* glassy SnO₂, reaction Sn-O + H2O → Sn-OH + H-O of one molecule with one Sn-O bond, one representative bond, d(Sn–O) = 2.22 Å, forming ∠Sn–O–Sn = 113° and 139°, attacked Sn bound to 7 O, leaving O to 3 Sn: r2SCAN+rVV10 (remark: a learned potential made the glass; other bonds change too) ZPVE contribution to the reactant-complex energy (w.r.t. the infinitely separated molecule and glass) 0.13 eV
* Y diffusion along the (101̄1)[12̄10] symmetric tilt grain boundary in hcp Ru: RPBE (remark: the same calculation in r2SCAN missed its lab check) Ea along [12̄10], with any defect formation energy included 3.26 eV, Ea along [101̄2̄], with any defect formation energy included 3.93 eV, activation energy difference relative to bulk diffusion, along the easiest direction -0.76 eV, activation enthalpy of s·δ·Dgb relative to volume diffusion, lowest-energy direction -1.49 eV
* diamond-cubic germanium, Crᵢ center, at the measured lattice, charge +1, spin 5/2, about Td symmetry, nucleus: Ge with 4 Ge at 2.45 to 2.51 Å and 1 Cr at 2.86 Å, 2.86 Å from the atom with the most spin, mean of 6 alike: PBEsol on HSE06 geometries (remark: the isotropic part lacks core polarization) ⁷³Ge isotropic HF parameter a -1.45 MHz, ⁷³Ge anisotropic hf coupling A_aniso (A∥ = A_iso + 2A_aniso) -0.63 MHz
* N dangling-bond defect (two N–Ga back bonds, one N–Al) after F addition, in the interfacial region of Al₂O₃ on Al₀.₂₅Ga₀.₇₅N(0001), N-face Al₀.₂₅Ga₀.₇₅N(0001̄)/Al₂O₃, interface no. 2, 1.3 Å on the Al₀.₂₅Ga₀.₇₅N side: DFT-HSE06 (remark: one site in one model; the site was built around H, so may be tight; a lower structure may be missing; the passivant doesn't stay bonded at the defect; the defect moves or rebonds away from this site; not checked against measurements) E_pass (vs. F₂ molecules, EF at Al₀.₂₅Ga₀.₇₅N midgap, exothermic if negative) -1.79 eV, reaction energy of passivation by HF with 1/2 H₂ released (negative if exothermic), EF at mid-gap of Al₀.₂₅Ga₀.₇₅N 1.12 eV
* an extra Y atom in amorphous SiOCN with 11% H, charge +1, mean over cells: DD-PBE0 on r2SCAN geometries (remark: not checked against measurements; the glass is a bond-switching model; an electronic state is unsure; a lower path may be missing) migration energy barrier to a distance of 10 Å, referenced to the lowest site 3.38 eV
* the aqueous cleavage of the Si-N bond of Si(NH2)F2-NHSiH3 (a cluster model of silicon nitride) by H3PO4 with H3O⁺, 3 further explicit waters, etchant at 1 mol/L, its parts already together, associative path: LC-ωPBE-D3(BJ)/SMD//B3LYP-D4 (remark: this method missed its lab check) ΔG(separated reactants → adduct Int4) at 25 °C -83.4 kJ/mol, Gibbs free energy of the fifth transition state (Si–N bond cleavage) relative to the separated reactants at 25 °C -25.6 kJ/mol, Gibbs free energy change from the separated reactants to the product complex at 25 °C -91.2 kJ/mol
* amorphous ternary oxide containing indium and zinc in a mole ratio of 2 to 1, O atom (neighbours Zn at 1.92 Å (which has 3 O), In at 2.06 Å (6 O), In at 2.09 Å (4 O); 2.63 Å from the defect) at an O vacancy (charge +2; the missing O was bonded to 3 In; nearest metals In at 2.4 Å, In at 2.5 Å, Zn at 2.8 Å, In at 3.2 Å and In at 3.4 Å): LAK on r2SCAN geometries (remark: such values missed their lab check; a learned potential made the glass; the sign means little, as η is near 1) ¹⁷O quadrupole coupling C_Q (eQV_zz/h) -5.48 MHz, electric field gradient asymmetry parameter 0.99
* amorphous ternary oxide containing indium and zinc in a mole ratio of 1 to 2, Zn atom (bonded to 4 O; 3.41 Å from the defect) at interstitial H (charge -1; as H on metal; nearest metals Zn at 1.9 Å, In at 1.9 Å, Zn at 1.9 Å, Zn at 3.2 Å and Zn at 3.2 Å): LAK on r2SCAN geometries (remark: such values missed their lab check; a learned potential made the glass; usually not the lowest form at this charge; includes a lasting rearrangement of the glass; the sign means little, as η is near 1) ⁶⁷Zn quadrupole coupling constant (C_Q) 16.2 MHz
* amorphous Nb2O5, reaction Nb-O + H2S → Nb-SH + H-O of one molecule with one Nb-O bond, at one 3.39 Å bond picked for a low transition state, with the attacked Nb bonded to 5 O, and the leaving O to 2 Nb at angles of 113° and 134° to the bond: PBE0-D3(BJ) on r2SCAN+rVV10 geometries (remark: barely checked against measurements; a learned potential made the glass; other bonds change too; probably about 0.2 eV too low, to judge by coupled cluster on molecules; the search is unsure in glasses with a metal; the attacked bond doesn't fully break; a higher saddle may lie on the way) activation energy relative to the molecule's lowest-energy state next to the bond 0.19 eV
* hydrolysis of the Si-Si bond in SiH(SiH₃)₂-SiH₃ (a cluster model of silicon) in aqueous solution, competing associative path, not the lowest found, 4 extra explicit waters, pure water: r2SCAN-D4/SMD//B3LYP-D4 (remark: this method missed its lab check) overall free-energy barrier ΔG‡ (25 °C, largest climb from the reactants or any earlier minimum) 142.5 kJ/mol
* NH-precovered Mo(110) (10.7 NH per nm²) with adsorbed MoOCl₃, surface cell area 1.12 nm²: optB88-vdW//rev-vdW-DF2 (remark: the same calculation in rev-vdW-DF2 missed its lab check on clean surfaces; the layer rearranges into a higher form than its reference, and a lower one may exist; it may split as it lands) Ead (negative = bound) -2.83 eV
* reaction Al(EtCp)(CH3)2* → Al(EtCp)(CH3)* + CH3* on Al/Ir-terminated IrAl(110): harmonic transition-state theory on optB88-vdW//rev-vdW-DF2 (remark: the same calculation in rev-vdW-DF2 missed its lab check on barriers; an adsorbate's ring lies on the surface, and has nearly left its metal) log10 k_fwd (s⁻¹) at 200 °C 9.5, log10 k_fwd (s⁻¹) at 300 °C 10.1, log10 k_fwd (s⁻¹) at 400 °C 10.6, log10 of the reverse rate constant in s⁻¹ at 300 °C, per site at unit coverages 5.9
* layer-ordered wurtzite AlN with all dopants in every second basal plane (Mg on 12.5% and Hf on 12.5% of all cation sites), no applied stress, Al₃₆Mg₆Hf₆N₄₈ supercell, polarization reversed uniformly by way of the layered hexagonal phase: HSE06 on r2SCAN+rVV10 geometries (remark: not checked against measurements) energy barrier for polarization reversal 139.9 meV per formula unit
* F-terminated wurtzite ZnO(101̄0) with 11.9 F/nm², ligand transfer F* + B(NMe2)3 → NMe2* + BF(NMe2)2, which hands NMe2 to a top Zn atom (originally bonded to 4 F and 1 O), 1.34 nm² surface cell: RPBE//r2SCAN+rVV10 (remark: r2SCAN+rVV10 missed its lab check on barriers; a structure isn't fully relaxed; its electronic state is in doubt; other bonds change too; the path was followed in a higher electronic state; the surface is metastable, as it has a lower form) activation barrier relative to the adsorbed state 1.76 eV, apparent activation barrier relative to the separated reactants 2.01 eV, reverse barrier height referenced to the adsorbed products 1.41 eV
* polar orthorhombic (Pca21) Hf₀.₅Zr₀.₅O₂ with Gd on 12.5% of the cation sites and F on 6.25% of the anion sites, σ = 0, Hf₁₄Zr₁₄Gd₄O₆₀F₄ SQS (one configuration), lowest path found for P reversal of 32 f.u., no constraint on the path: r2SCAN+rVV10 (remark: 4f levels left out) volume per cation at the transition state 34.64 Å³, calculated band gap (at the transition state) 4.59 eV
* non-crystalline Ga₂O₃, O atom (bonded to 3 Ga; 3.99 Å from the defect) at an O vacancy (charge 0; the missing O was bonded to 3 Ga; nearest metals Ga at 1.4 Å, Ga at 1.7 Å, Ga at 2.3 Å, Ga at 3.0 Å and Ga at 3.6 Å): DFT-r2SCAN (remark: such values missed their lab check; a learned potential made the glass) ¹⁷O quadrupole coupling C_Q (eQV_zz/h) 3.85 MHz, electric field gradient asymmetry parameter 0.55
* rutile GeO2 (P42/mnm), Mn on Ge's site, charge 0, spin 3/2, about D2h symmetry, nucleus: Ge with 6 O at 1.87 to 1.91 Å, 3.43 Å from the atom with the most spin, mean of 4 alike: DD-PBE0 on HSE06 geometries nuclear quadrupole coupling constant CQ of ⁷³Ge 17.8 MHz, spin density integrated over the atom's Voronoi cell 0.002 electrons
* a free-standing (-111) film of 6 cation layers cut from monoclinic (P21/c) Hf0.5Zr0.5O2, Hf and Zr in alternate planes, bare, doped with 2 Sc for Hf and 1 O vacancy per 44 Å² cell, dopants in the outermost cation layer: r2SCAN+rVV10 (remark: not checked against measurements) solution energy of Sc taking up bixbyite Sc₂O₃ and giving off monoclinic HfO₂ 0.033 eV per Sc, Δ(E_vac,near − E_vac,far) on doping (faces near to and far from the dopants) -0.82 eV
* IrO₂(110)/PbTiO₃(001)/IrO₂(110) capacitor (P4mm film, O-terminated electrodes) under short-circuit conditions, 11 cation planes thick, ending in TiO2, rutile IrO2 strained to fit the film, abrupt single-domain model: PBEsol with a finer k-mesh on r2SCAN+rVV10 geometries (remark: the same calculation in r2SCAN+rVV10 missed its lab check; an electrode reconstructed; a band edge is near the Fermi level in r2SCAN+rVV10, so carriers may spill into the film; includes any change in the interface's bonding) Φn(P away from electrode) − Φn(P toward electrode) 0.45 eV
* otherwise H-terminated 4H-SiC(0001), reaction H(g) + NH2* → NH* + H2(g) (abstraction by a radical) at a surface Si atom, neighbouring Si capped by H, 0.98 nm² simulation cell: RPBE//r2SCAN+rVV10 (remark: not checked against measurements) adsorption energy before reaction (negative if bound) 0.08 eV, ΔE_rxn from the separated reactants to the adsorbed products, prior to desorption 0.20 eV, ΔE_des of the gaseous product -0.01 eV
* β-Si₃N₄(0001) with NH₂ and NH coverages of 6.0 and 6.0 nm⁻², band of the bend of NH bonded to two Si (the highest in wavenumber of 3 such; one mode per cell) at the reacting site after the step N-H* + Si(nPr)Cl3 → N-Si(nPr)Cl2* + HCl, cell area 1.5 nm²: rev-vdW-DF2 (remark: not checked against measurements; the product may have lower forms) out-of-plane IR intensity per cell 82 km/mol
* alpha-quartz SiO2 (P3221), Sn on Si's site next to Zr on Si's site, charge +1, spin 1/2, about C1 symmetry: DD-PBE0 on HSE06 geometries total spin-up minus spin-down population of the O atoms 1.02 electrons, total spin-up minus spin-down population of the Si atoms 0.00 electrons, total spin-up minus spin-down population of the Sn atoms -0.01 electrons, total spin-up minus spin-down population of the Zr atoms -0.01 electrons
* zinc blende Al₀.₇₅Sc₀.₂₅N co-doped with 4.17% Mg and 4.17% Zr on the cation sites, fully relaxed Al₃₂Sc₁₂Zr₂Mg₂N₄₈ supercell, one special quasi-random structure: HSE06 on r2SCAN+rVV10 geometries (remark: not checked against measurements) valence-band maximum relative to that of the wurtzite phase, aligned at the anions 0.09 eV, CBM offset from the wurtzite phase with alignment at the anions -0.41 eV
* scandium trialuminide (Al₃Sc) (Pm3̄m, #221), vacancy-mediated migration of antimony, substitutional on the Al site, paired with V_Al: RPBE on r2SCAN geometries (remark: the same calculation in r2SCAN missed its lab check) diffusion activation energy at constant vacancy concentration 0.60 eV